Crystal & Theory & Open-circuit voltage [V] \\
\hline
Sr impurity in 600-nm-thick Ga$_{19}$In$_{17}$N$_{36}$ with a doping concentration of 1 × 10¹⁷ cm⁻³ & drift-diffusion with HSE06 capture coefficients and PBE+U band edges corrected to HSE06 & 1.18 \\